tetragonal In3 Na1 P2 Te2 (P4̄m2, no. 115) | GGA-PBEsol (remark: without LO-TO splitting) | highest zone-center phonon 305 cm-1